[PET-MAD-S 1.6 (machine-learned potential)] Sc6In4AlGa (I4/mmm, No. 139): average volume per atom = 21.2 Å³/atom
[PET-MAD-S 1.6 (machine-learned potential)] NaKTa2S4 (P-3m1, No. 164): lowest zone-center optical phonon frequency (negative if imaginary) = 42.19 cm^-1, average lattice thermal conductivity at room temperature = 12.32 W m-1 K-1, κL (⊥ c, 300 K) = 16.66 W m-1 K-1, κL along the c axis at room temperature = 3.653 W m-1 K-1, direction-averaged lattice contribution to the thermal conductivity at room temperature with every element isotopically pure = 12.42 W m-1 K-1
[r2SCAN+D3(BJ)] HfSnSe2Te2 (P-3m1, No. 164), -2.4% uniaxial deformation along [0001]: calculated band gap = 0.00 eV
[PBEsol] ZrNi2Si2 (I4/mmm, No. 139), at a pressure of 7.5 GPa (remark: without LO-TO splitting): ω_max(Γ) = 535 cm^-1
[PBEsol] Ga2AsP (Cm, No. 8): bulk modulus B = 77 GPa
[LDA] ScInS2 (P63/mmc, No. 194): E_f = -1.51 eV atom⁻¹
[HISS] In3Ga2Sb3Te3 (Pmm2, No. 25): average volume per atom = 33.6 Å³/atom
[PET-MAD-S 1.6 (machine-learned potential)] NbRuAs (F-43m, No. 216): lowest zone-center optical phonon frequency (negative if imaginary) = 198.3 cm^-1, average lattice thermal conductivity at room temperature = 28.29 W m-1 K-1, direction-averaged lattice contribution to the thermal conductivity at room temperature with every element isotopically pure = 29.32 W m-1 K-1